Simulation summary

Formula, Space group, Case, measured, Functional, Remark, Result
orthorhombic Mg₄HfTiO₈, P222₁, (001) in-plane biaxial strain of +1.6%, -, DFT (r2SCAN), -, theoretical min. direct gap 4.099 eV
Ga2TeS, R-3m, -, -, DFT (LDA), -, DOS near EF (about ±0.2 eV) 0.434 states/eV per atom; Fermi-surface average of vF 8.297 10⁵ m/s; G_VRH 24.72 GPa; Hill Young's modulus EH 66.07 GPa; elastic constant C11 102.5 GPa; elastic constant C12 53.23 GPa
monoclinic ordered AlP₀.₅As₀.₅, Cm, (001) in-plane biaxial strain of +1.6%, -, HSE06@PBE, -, theoretical energy gap 2.12 eV
hexagonal GST, -, uniaxial strain ∥ [11̄00]: +1%, "unstrained Ge2Sb2Te5 (stable trigonal, P-3m1): a = 4.2, c = 17.2 Å (electron diffraction); unstrained Ge2Sb2Te5 (trigonal, P-3m1): density = 6.35 g/cm³ (single crystal, X-ray density)", rev-vdW-DF2, -, cell parameter a 4.308 Å; c-axis lattice parameter 17.05 Å; crystallographic density Dx 6.260 g/cm³; mean nearest-neighbour distance 3.003 Å; minimum distance from Ge to its nearest neighbors 2.987 Å; longest Ge bond length in the first coordination shell 3.020 Å
tetragonal PbGeSi₁₄, P4̄2m, -, -, MACE-MPA-0 (machine-learned potential), -, bulk elastic modulus 78 GPa
orthorhombic Cd₃Zn₃C₂Te₂, Cmm2, -, -, HSE03, -, theoretical energy gap 0.00 eV
monoclinic CoCd₃O₄, Pm, -, -, DFT-PBEsol, doubtful, DOS near EF (about ±0.4 eV) 0.329 states/eV per atom
tetragonal Li₂ZnSnSe₄, I4̄, -, -, optB88-vdW, -, electron effective mass 0.25 m0